DFT results

formula; system; functional; remark; d(H-Si) of the new bond, product [Å]; d(P-Si) of the new bond, product [Å]
otherwise bare Si(001)-(2×1) strained −3.0% in plane; "reaction PH2* → PH* + H* (decomposition of an adsorbed fragment; the group's H moves to a surface Si atom that is two bonds from its site, and its P atom bonds to a surface Si atom that is two bonds from its site) at the two atoms of one dimer (Si-PH2 and Si-H), cell cross-section 2.22 nm² parallel to the surface"; r2SCAN+rVV10; a bare dimer is flat rather than buckled in some state; 1.49; 2.37